DFT results

[rSCAN] C3 Si5 in Pm, #6: density of states within about 0.2 eV of the Fermi level = 0.122 states/eV per atom
[LDA] alarsite (AlAsO4), on the lattice of AlPO4: mean electron effective mass = 0.51 m_e
[WC] Al2 Ga1 N4 Sc1 in P4mm, #99, -3% uniaxial strain along [100], other dimensions held: theoretical smallest direct gap = 0.523 eV
[rSCAN] Tl3ClBr2 in P-6m2, +2.4% biaxial strain in the (0001) plane: hole mass (harmonic mean over directions) = 0.458 m_e
[PET-OMat-S (machine-learned potential)] Al5P3As2 in R3m: formation energy = -0.6 eV/atom
[PBEsol] O2 Sn1 in Fd-3m, #227: mean electron effective mass = 0.25 m_e; vs observed: O2 Sn1 (P42/mnm): electron mass = 0.3 m_e (density-of-states)
[PBEsol+U] Bi1 Cu1 S2 in Pnma, #62: hole mass (harmonic mean over directions) = 1.270 m_e
[PBE] Co2 Ge1 in Pnma, #62, -2% biaxial strain in the (010) plane: density of states within about 0.4 eV of the Fermi level = 0.986 states/eV per atom, spin polarisation near the Fermi level = -18.06 %, largest spin moment on one atom = 0.605 μB
[LDA] Cu5 S4 Se1 in R3m, #160 (remark: doubtful: it includes the strain energy of another functional's geometry): formation energy = -0.2 eV/atom
[SCAN] α-Ta2C, at 5 GPa: density of states within about 0.2 eV of the Fermi level = 0.226 states/eV per atom
[PBE+D3(BJ)] ReSSe in P-3m1: volume = 18 Å³/atom
[PET-OMAD-S (machine-learned potential)] Ga1 In4 P5 in I-4m2, #119: shear modulus (Hill average) = 32.60 GPa, Young's modulus (Hill average) = 84.27 GPa, elastic constant C11 = 117.0 GPa, elastic constant C12 = 31.51 GPa, elastic constant C13 = 54.04 GPa, elastic constant C33 = 95.37 GPa
[PBE0] C4 Si3 Sn1 in Pmm2, #25: theoretical band gap = 2.4 eV
[PBEsol0] TiSiC2 in P3m1, +3% biaxial strain in the (0001) plane: theoretical band gap = 2.1 eV
[SCAN] Cs2 Mn1 Te2 in Ibam, #72, -1.5% uniaxial strain along [010]: largest spin moment on one atom = 4.397 μB
[MACE-MPA-0 (machine-learned potential)] C1 K1 P1 Ti2 in P4mm, #99, -1.5% biaxial strain in the (110) plane: lowest optical phonon at the zone centre (negative if imaginary) = 93.10 cm⁻¹